DFT results

Hf16O31(CO) (space group P1, No. 1), non-spin-polarized by r²SCAN => crystallographic density D_x 10.33 g cm⁻³, cohesive energy 7.67 eV/atom
Y3Pd2In3 (space group P-62m, No. 189), (11-21) slab by r²SCAN => surface energy per unit area 1.1 J/m²
MnP-type CoP, (011) slab by r²SCAN => r²SCAN adsorption energy of H -0.20 eV, r²SCAN adsorption energy of O 0.18 eV, hydrogen adsorption energy minus oxygen adsorption energy with the r2SCAN meta-GGA functional -0.38 eV
TaCu2 (space group P6/mmm) by r²SCAN => enthalpy of formation 0.0 eV/atom
Ti2C (space group Fd-3m, No. 227) by the RPA on formation and cohesion (on r2SCAN's orbitals) => RPA atomization energy per atom 6.12 eV/atom
V3Ga2N (space group P4132, No. 213) by r2SCAN+rVV10 => crystallographic density D_x 7.27 g cm⁻³, energy above the lowest-energy combination of other phases -4 meV/atom, cohesive energy 5.01 eV/atom, DOS at E_F 0.45 per eV per atom; vs measured: density = 7.01 g/cm³ (cubic, calculated from X-ray cell)
RhSbAs (space group P21/c) by r²SCAN => average volume per atom 20 Å^3/atom
Cu2GeTe3 (space group Imm2, No. 44) by r²SCAN => enthalpy of formation -0.1 eV/atom; vs measured: Cu2GeTe3 (phase not stated): formation enthalpy = -92 kJ/mol (298 K, EMF)
U2Co21B6 (space group Fm-3m, No. 225) by r²SCAN => max. atomic moment 1.99 μB, saturation magnetisation μ_0M_s 0.93 T, Fermi-level spin polarization magnitude 78 %
A15 Mo3Al (space group Pm-3n, No. 223) by r²SCAN => average energy of a set of vacancies 3.38 eV
Ba4Hf3S10 (space group I4/mmm) by G0W0 with the Wannier-Mott model (from r2SCAN) (remark: estimated for the indirect exciton, with the direct one at 2.11 eV, and with the binding by the Wannier-Mott model) => calculated optical gap E_opt from G_0W_0 plus the Bethe-Salpeter equation 1.74 eV
Ca2ThHf6O16 (space group R-3, No. 148), neutral V_O defect, O-rich regime by r²SCAN => formation energy E_f 6.1 eV
Sr4Nb5O15 (space group C2/m) by r²SCAN => surface energy of the most stable facet and termination 1.08 J/m²
LuCu4Al8 (space group I4/mmm) by r²SCAN => total magnetic moment per atom 0.0 μB/atom
Ca4CuGa3 (space group Pmm2) by r2SCAN+rVV10 => average volume per atom 25 Å^3/atom
ZrCuGe (space group Pnma), (013) surface by GGA-PBEsol => vacuum work function 4.2 eV
TaNbSe (space group P4/nmm), (001) surface by vdW-DF-cx => surface energy per unit area 0.3 J/m²
Ca11Fe2N10 (space group Cm, No. 8) by HSE06 => calculated smallest direct gap 1.60 eV
URuGa (space group P-62m, No. 189) by r²SCAN => elongation of the crystal's equilibrium form 1.03, equilibrium morphology flatness 1, area fraction of the dominant facet family in the Wulff shape 40 %, weighted surface energy of the Wulff shape 1.39 J/m², formation energy of a 5-nanometer particle -0.258 eV/atom, particle sphericity from the Wulff construction 0.96
ScPt2In2 (space group P-3m1, No. 164) by GGA-PBEsol => crystallographic density D_x 11.22 g cm⁻³, energy above the lowest-energy combination of other phases 2 meV/atom, DOS at E_F 0.29 per eV per atom
Hg3BeTe4 (space group P-43m, No. 215), (100) slab by band alignment (HSE06, as a correction to r2SCAN+rVV10) => HSE06 driving force for photocatalytic H₂ evolution at pH 7 0.05 eV, VBM offset below the O₂/H₂O redox level at pH 7 (HSE06) -0.18 eV, minimum HSE06 band-edge margin of the lowest-energy surface for straddling the water redox potentials at neutral pH -0.18 eV
orthorhombic TbMnO3, (100) slab by r²SCAN => surface energy per unit area 1.2 J/m²
HfZr2N2 (space group C2/m, No. 12), (20-1) slab by r²SCAN => surface energy per unit area 1.7 J/m²
Hf3As2 (space group Pnma, No. 62) by r²SCAN => enthalpy of formation -1.0 eV/atom